Calculated properties

Q: What does PBEsol give for Rb3MnF6 in I4/mmm?
A: The ΔEf is -2.65 eV atom⁻¹.

Q: What does MS2 give for tetragonal Cs1 Mn1 P1 in P4/nmm, #129 (spins ferromagnetic) (remark: doubtful: it includes the strain energy of another functional's geometry)?
A: The ΔEf is -0.34 eV atom⁻¹.

Q: What does MACE-MPA-0+D3(BJ) (machine-learned potential) give for trigonal ordered InSe0.25S0.75 in P-3m1, #164 (P-3m1 order with 0% unlike pairs)?
A: The ΔE vs. P3m1 order is -1.618 meV per atom.

Measurements on unstrained TiO2 (anatase, I41/amd) find a hole mass of 0.8 m_e (298 K).
Task: estimate the PBE result for rutile (titanium(IV) oxide) (-1.6% uniaxial strain along [001]).
Answer: hole effective mass mh* harmonically averaged over directions 5.830 m_e, energy difference ΔE with respect to the unstrained lattice 3.296 meV per atom and applied uniaxial stress (σ > 0 for tension) -6.224 GPa

Q: What does PBEsol give for tetragonal Au3 In3 N2 P2 in P4mm, #99?
A: The density ρ is 9.098 g cm⁻³, the mean nearest-neighbour distance is 2.316 Å, the unit-cell parameter a is 4.190 Å, the unit-cell parameter c is 10.66 Å and the average distance from the P site to its first coordination shell is 3.271 Å.

Task: estimate the revPBE result for rhombohedral NiO (nickelous oxide) in R-3m, #166 (+1.2% uniaxial strain along [0001]).
Answer: magnetic moment 0.00 μB per atom

Task: estimate the WC result for Cu4SiCO6 in C2.
Answer: calculated minimum vertical band gap 1.597 eV

Task: estimate the PBE+U result for trigonal Al2 Eu3 Ge4 O14 in P321, #150.
Answer: average volume per atom 13.2 Å3/atom